Calculations on a rearranged form of bare C54-TiSi2(001), after adsorbing 5.1 I per nm² (1.57 nm² cell) with rev-vdW-DF2//r²SCAN+rVV10 (remark: a rebuilt layer, which a real surface needn't reach) yield a work function of 5.37 eV and a ΔWF vs. unmodified surface of 0.79 eV.
With r2SCAN, we obtain for an H atom (neighbours Zn at 1.75 Å (which has 2 O), In at 1.90 Å (3 O); nearest O at 2.53 and 2.93 Å) at an O vacancy holding one H (charge 0; as H on metal; the missing O was bonded to 2 In, 1 Ga and 1 Zn; nearest metals Zn at 1.7 Å, Ga at 1.9 Å, In at 2.3 Å, In at 2.6 Å and In at 3.9 Å) in low-density amorphous InGaZnO4 (5.24 g/cm³) (remark: not checked against measurements; a learned potential made the glass; this form is never the stable one in HSE06) an isotropic ¹H HFCC of 127 MHz, a weakest principal hyperfine coupling to the hydrogen-1 nucleus of 121 MHz, a principal ¹H hyperfine coupling constant of intermediate magnitude of 121 MHz and an A_max(¹H) (hyperfine principal value of largest magnitude) of 140 MHz.
Calculations on an O atom (bonded to 1 In and 3 Zn; 3.29 Å from the defect) at an O vacancy holding one H (charge +1; as H on metal; the missing O was bonded to 2 In and 2 Zn; nearest metals Zn at 1.7 Å, In at 2.2 Å, In at 2.5 Å, Zn at 2.7 Å and Ga at 3.2 Å) in amorphous In-Ga-Zn oxide (In:Ga:Zn = 1:1:2) with r2SCAN (remark: not checked against measurements; a learned potential made the glass; without the cell's charged background, about 0.2 eV higher per unit of positive charge; with the core hole its sign may differ) yield an O 1s BE shift (initial state only) vs. mean O BE of the defect-free film of 0.05 eV and a change in the atom's initial-state O 1s binding energy on introducing the defect of -0.11 eV.
With r²SCAN with HSE06 band edges, we obtain for Mn_i in tetragonal GeO2 (under the most favourable growth conditions for the dopant, Δμ_Mn = -1.44 eV relative to the elemental phase) (remark: a lower state may be missing; an unsure finite-size correction; not checked against measurements) a defect formation energy ΔHD,q (q = +4, EF = EV) of -4.24 eV, a defect formation energy ΔHD,q (q = +3, EF = EV) of -3.34 eV and a midgap formation energy of 2.29 eV.
With PBEsol, we obtain for the band of the rock of NH2 bonded to Si (2 modes per cell) at the reacting site before the step N-H* + Hf(NEtMe)4 → N-Hf(NEtMe)3* + HNEtMe on silicon (100)-(2×1) surface with one NH2 group and one hydrogen atom per dimer and the groups lined up on one side of the row (cell area 1.2 nm²) (remark: not checked against measurements) a per-cell infrared absorption intensity for light polarized normal to the surface of 0.1 km/mol.
With one-shot HSE06 on r²SCAN+rVV10 orbitals and geometries, we obtain for a free-standing (001) film of 6 cation layers cut from β (C2/m) Ga2O3 (indexed on a 12.2 × 3.0 × 5.8 Å cell, 2×1 cell, with 2 × (O replaced by NH) on each face per 37 Å² cell) (remark: not checked against measurements) a surface energy (mean of both faces, relative to the crystal and free NH3 and H2O at 0 K) of 1.50 J m⁻², an energy relative to the bulk β (C2/m) phase and free NH3 and H2O at 0 K of 291.2 meV per cation and a total-energy change per substitution of NH for O on the bare film, with uptake of NH3 and release of H2O (negative when energetically favoured) of 0.065 eV.
With PBEsol on HSE06 geometries, we obtain for Ta_Al in α-Al2O3 (charge 0, spin 1, about C3 symmetry, nucleus: Al with 6 O at 1.81 to 1.99 Å, 3.25 Å from the atom with the most spin, mean of 3 alike) (remark: the isotropic part lacks core polarization) a ²⁷Al isotropic hyperfine coupling constant of 11.6 MHz and a ²⁷Al dipolar hyperfine coupling b (A∥ = a_iso + 2b) of 0.65 MHz.
Calculations on Ni_Ga at an a-type edge threading dislocation in GaN [P63mc] (Burgers vector 1/3⟨11-20⟩, line along [0001], glide plane (1-100), core structure: 8 ring, one defect per 10.4 Å of line) with HSE06 on r²SCAN geometries (remark: not checked against measurements) yield a ground-state charge of the core-segregated defect with EF at the middle of the band gap of -1 e, a most stable charge state in the bulk with the Fermi level at mid-gap of 0.00 e, a charge transition level ε(0/-1) at the dislocation core, relative to the bulk VBM of 1.50 eV and a Fermi level above the bulk VBM at which the defect in the bulk changes between charge states 0 and -1 of 1.67 eV.
With HSE06, we obtain for Y on Hf's site next to interstitial Cu in monoclinic HfO2 [P21/c] (charge -1, spin 1/2, about C1 symmetry, nucleus: O with 4 Hf at 2.10 to 2.32 Å, 2.88 Å from the atom with the most spin) (remark: this charge is never the stable one) a net p-electron spin within the atom's projector augmented-wave sphere of 0.031 electrons.
With a mean-field microkinetic model on RPBE//rev-vdW-DF2 (worse than guessing on published processes), we obtain for W deposition on W(110) by thermal ALD (first pulse W((CH3)3CN)2(N(CH3)2)2, second pulse N2H4) (doses: 10 Pa for 2 s then 100 Pa for 10 s, with 5 s purges) (remark: this model missed its lab check; the model has no sink for the precursor's carbon, so any that stays limits growth; saturation is unsure, as dense layers rebuild the surface; no growth of W; that may be false, as this functional puts deposition too far uphill) a net W atom uptake per ALD cycle at 200 °C of 0.00 atoms/nm², a net W atom uptake per ALD cycle at 300 °C of 0.00 atoms/nm² and a net W atom uptake per ALD cycle at 400 °C of 0.00 atoms/nm².
With PBEsol on HSE06 geometries, we obtain for Ge_Si–Ga_Si in alpha-quartz SiO2 (charge 0, spin 1/2, about C1 symmetry, nucleus: Si with 4 O at 1.60 to 1.62 Å, 3.97 Å from the atom with the most spin) (remark: HSE06, which gave the structure, may spread the hole too far) a Voronoi spin population of the atom of -0.001 electrons.
Calculations on Zr on Al's site next to interstitial N in wurtzite AlN [P63mc] (charge +1, spin 1/2, about C1 symmetry, nucleus: Al with 4 N at 1.85 to 1.87 Å, 2.7 Å from the atom with the most spin) with DD-PBE0 on HSE06 geometries yield a quadrupole coupling constant CQ(²⁷Al) of 8.68 MHz and a Voronoi spin population of the atom of 0.026 electrons.
Calculations on the band of the wag of CH2 bonded to C and Ir (mixed with the rock of CH3 bonded to C; one mode per cell) at the reacting site before the step ZnEt* → Zn* + Et* (earlier: ZnEt2 dissociates at its bond to Et) on bare Ir(111) (1.0 nm² cell) with PBEsol (remark: such values missed their lab check in r2SCAN+rVV10) yield a harmonic frequency of 1100 1/cm.
Calculations on interfacial Mn in the Rh(111)/bcc-Ta(110) coincidence-lattice supercell (0.75 nm² of interface per solute atom, supercell with 6:5 surface cells, rotation angle 19.5°, in-plane strains in Ta of -0.4% and -2.4%) with RPBE (remark: the same calculation in r2SCAN missed its lab check; an idealized interface, with no sites tried inside the Ta; the conductor would break within itself first) yield a Rice-Wang change in work of separation per solute atom, solute on the Rh fracture surface (negative if embrittling) of -0.03 eV.
Calculations on gaseous SbH2(NHMe) (name: dihydrido(methylamido)antimony) with G0W0@ωB97X-D3(BJ)//ωB97X-D3(BJ) (remark: not checked against measurements) yield an ionisation energy of occupied level 2, counted from the highest, degenerate levels grouped of 9.6 eV, an ionisation energy of occupied level 3, counted from the highest, degenerate levels grouped of 12.0 eV, an ionisation energy of occupied level 4, counted from the highest, degenerate levels grouped of 12.5 eV, an ionisation energy of occupied level 5, counted from the highest, degenerate levels grouped of 14.2 eV, an ionisation energy of occupied level 6, counted from the highest, degenerate levels grouped of 14.9 eV and an ionisation energy of occupied level 7, counted from the highest, degenerate levels grouped of 15.9 eV.
With ωB97M-V/SMD//B3LYP-D4 with 12 explicit outer waters and a learned potential's vibrations, we obtain for the aqueous conversion of [Hf(C4H3O5)(OH)(H2O)3] (capped octahedral, singlet, ligand bound by 1 alcohol O and 2 carboxyl O) to [Hf(C4H4O5)(OH)2(H2O)3] (dodecahedral, singlet, ligand bound by 1 alcohol OH and 2 carboxyl O, protonated at coordinated alcohol O) (balanced by liquid water; ligand, in any protonation state: L-malate) (remark: not checked against measurements; unsure by about 10 kJ/mol) a standard Gibbs energy change at 25 °C of 23.0 kJ/mol.
With rev-vdW-DF2, we obtain for the reaction H2* + Cl* → HCl* + H* on Ni-terminated δ-Ni2Si(100) (axes b < a < c) precovered with 5.7 Cl per nm² (1.05 nm² cell) (remark: this method missed its lab check on clean surfaces' barriers) an activation energy relative to the separately adsorbed reactants of 1.06 eV.
Calculations on Sc on Ga's site in Ga7AlAs8 [F-43m] (an ordered alloy, on the 24g site with 4 As neighbours at a mean 2.46 Å, with the pure elements as reservoirs) with r²SCAN with HSE06 band edges (remark: not checked against measurements) yield a midgap formation energy of -0.67 eV and an energetically most favorable charge state, Fermi level halfway between VBM and CBM of 0.00 e.
With PBEsol ΔSCF on r²SCAN+rVV10 geometries, we obtain for a C atom (in a molecule with no bond to the surface; bonded to 3 H and C; one of 2 alike) of intact adsorbed Ru(EtCp)2 on β-Si3N4(0001) with 6.0 NH2 and 6.0 NH per nm² (coverage 0.67 per nm²) (remark: its lab check passed, but had no case like this) an EB(C 1s) (adsorbate-free surface E_vac = 0, calibrated to one experimental line) of 289.10 eV.
Calculations on an O atom (bonded to 3 In and 1 Zn; 3.80 Å from the defect) at an O vacancy (charge +2; the missing O was bonded to 1 In and 4 Zn; nearest metals Zn at 2.0 Å, Zn at 2.1 Å, Zn at 2.3 Å, In at 2.4 Å and Zn at 3.0 Å) in non-crystalline In-Zn oxide of metal composition In:Zn = 1:3 with LAK on r²SCAN geometries (remark: such values missed their lab check; a learned potential made the glass; includes a lasting rearrangement of the glass) yield an oxygen-17 quadrupolar coupling C_Q of -1.19 MHz.
With r2SCAN, we obtain for an O atom (bonded to 1 In and 3 Ga; 2.87 Å from the defect) at an O vacancy holding one H (charge -1; as H on metal; the missing O was bonded to 1 In and 2 Ga; nearest metals Ga at 1.7 Å, Ga at 1.9 Å, In at 2.2 Å, In at 3.2 Å and Ga at 3.5 Å) in non-crystalline In-Ga oxide of metal composition In:Ga = 1:2 (remark: such values missed their lab check; a learned potential made the glass; the structure isn't a minimum in HSE06; metals trap two of the electrons, and in HSE06 such forms are almost never as stable as charge +1) an oxygen-17 quadrupolar coupling C_Q of -1.27 MHz and an electric field gradient asymmetry parameter of 0.50.
With PBEsol, we obtain for Ar randomly substituted for Co in CoSi2 [Fm-3m] (5.8 defects per 100 lattice sites, i.e. 17% of the Co sublattice) (remark: the lattice partly rebuilt itself on relaxing; a cell changed shape, which a film might not allow) an rms displacement u_rms of atoms from their lattice sites of 0.71 Å and a largest principal strain against the perfect crystal at equal volume, in any cell, uncertain by up to 2 points of 9.4 %.
With r2SCAN, we obtain for Ga_Si in Ti5Si3 [P63/mcm] a μ(Ga) of 0 μB, a relaxation volume of 2.7 Å^3, a d_min(Ga-Ti) of 2.59 Å and a d_min(Ga-Si) of 3.00 Å.
Calculations on an O atom (bonded to 2 In, 1 Ga and 1 Zn; 2.63 Å from the defect) at an O vacancy with one H 2.5 Å away (charge -1; as H on metal; the missing O was bonded to 3 In; the metals nearest to the vacant site are In at 1.9 Å, In at 2.2 Å, In at 2.4 Å, In at 2.5 Å and Ga at 3.6 Å) in amorphous In-Ga-Zn oxide (In:Ga:Zn = 5:1:6) with r2SCAN (remark: such values missed their lab check; a learned potential made the glass; it may ionize in a larger cell; metals trap two of the electrons, and in HSE06 such forms are almost never as stable as charge +1; includes a lasting rearrangement of the glass) yield an oxygen-17 quadrupolar coupling C_Q of 1.81 MHz and an electric field gradient asymmetry parameter of 0.82.
Calculations on a Ge atom (bonded to 3 Si at 2.37 to 2.40 Å and 1 Ge at 2.40 Å; 6.1 Å from the defect's centre; 7.4 Å into the Si0.5Ge0.5 from the Si0.5Ge0.5/SiO2 interface at the channel's upper face) at interstitial H (charge -1; 7.2 Å into the Si0.5Ge0.5 from the Si0.5Ge0.5/SiO2 interface at the channel's upper face) in a stack of HfO2/SiO2 on Si0.5Ge0.5(001) pseudomorphically strained to Si with HSE06 ΔSCF (remark: atoms' shifts narrowly missed their lab check; one small model of the interface; the alloy is an ordered stand-in) yield a Ge 2p XPS peak shift towards higher binding energy from the mean peak position inside defect-free Si0.5Ge0.5 of -0.19 eV.
With TASK, we obtain for interstitial H near the interface of Al2O3 on Al0.25Ga0.75N(0001) (5.1 Å into the amorphous Al2O3 from interface 1, the Ga face, (0001), of Al0.25Ga0.75N against Al2O3, bonded to 1 O at charge +1, bonded to 2 Al at charge -1) (remark: one site in one model; a metastable level in HSE06; the H stays a proton, with its electrons on the stack's own atoms; its depth differs with its charge; the same calculation in HSE06 missed its lab check) a thermodynamic charge-state transition energy (0/-1) from the valence band top of Al0.25Ga0.75N of 0.71 eV.
Calculations on Si_Hf–Al_Zr in HfZrO4 [Pc] (polar orthorhombic phase, Hf and Zr in alternate (001) planes, charge -1, C1 symmetry, atom: the defect's Si, with 5 O as neighbours) with HSE06 at r²SCAN's lattice yield an ωE (stiffest axis, all other atoms clamped, 96-site cell, 1 k-point) of 520 1/cm.
Calculations on the recoil ejection of SO2 from the surface of monolayer of MoS2, then modified (S replaced by 2 O: 5.7 per nm²) (single trajectory, 1.678 eV kick to the whole SO2 group along the outward normal (2 S-O surface bonds, S 0.71 Å below the topmost atom), 1.40 nm² cell at 0 K, fragment taken as the kicked atoms with the ligands they carried, less any lost on the way) with r²SCAN molecular dynamics (remark: may be off, as the trajectory didn't conserve energy well) yield a kinetic energy of the departing fragment along the surface normal at t = 35.04 fs of 0.19 eV, a kinetic energy of the departing fragment along the surface normal at t = 248.04 fs of 0.26 eV, a kinetic energy of the departing fragment along the surface normal at t = 305.03 fs of 0.25 eV, a kinetic energy of the departing fragment along the surface normal at t = 368.03 fs of 0.20 eV, a kinetic energy of the departing fragment along the surface normal at t = 437.03 fs of 0.12 eV and a kinetic energy of the departing fragment along the surface normal at t = 512.03 fs of 0.12 eV.
With PBEsol, we obtain for Ni substituting for Mo at the tetragonal MoSi2(110)/Ti-terminated TiN(111) coincidence interface (0.71 nm² of interface per solute atom, surface cell ratio 4:9, relative rotation 0.1°, residual TiN strain 0.9% / 0.6%) (remark: the same calculation in r2SCAN missed its lab check; an idealized interface, with no sites tried inside the TiN; the conductor would break within itself first) a Rice-Wang change in cleavage work per impurity atom (negative when embrittling), impurity left on the MoSi2 side of the cleaved interface of -0.59 eV.
With LAK on r²SCAN geometries, we obtain for an O atom (bonded to 3 In and 1 Zn; 3.48 Å from the defect) at interstitial H (charge +1; as a hydroxyl; nearest metals Zn at 2.4 Å, In at 2.5 Å, Zn at 2.7 Å, In at 2.7 Å and Ga at 3.0 Å) in a-In–Ga–Zn–O with cation ratio In:Ga:Zn = 2:1:3 (remark: such values missed their lab check; a learned potential made the glass; includes a lasting rearrangement of the glass) an oxygen-17 quadrupolar coupling C_Q of 3.20 MHz.
Calculations on interstitial H near the interface of nitrided SiO2 on the polar faces of 4H-SiC (0.2 Å into the amorphous SiO2 from interface 2, the C face, (000-1), of 4H-SiC against nitrided SiO2, bonded to 1 N at charge +1, bonded to 1 C at charge -1) with HSE06 (remark: one site in one model; includes a wider rearrangement of the stack; its rebonding leaves an atom further out short of a bond; this method missed its lab check) yield a thermodynamic charge-state transition energy (+1/-1) measured from the valence band top of 4H-SiC of 1.64 eV, an EC − E(+1/-1) for 4H-SiC of 1.49 eV, an Et − Ev (+1/-1), a-SiO2 of 3.91 eV and a depth of the (+1/-1) defect level below the conduction band edge of amorphous SiO2 of 3.56 eV.
Calculations on c-Ge (Fd-3m) containing 1.4×10²¹ Cd atoms per cm³ on lattice sites (3.12 at.%) (periodic neutral impurities, r2SCAN lattice of the undoped host, spin-orbit coupling neglected, conduction band minimum taken at the L point) with r2SCAN (remark: not checked against measurements) yield a distance of the Fermi level below the top of the valence band when as many holes are added to the undoped host's rigid bands of 0.729 eV and an electronic density of states at EF from the undoped band structure, held rigid with the same number of valence band holes of 6.9e+21 per eV per cm³.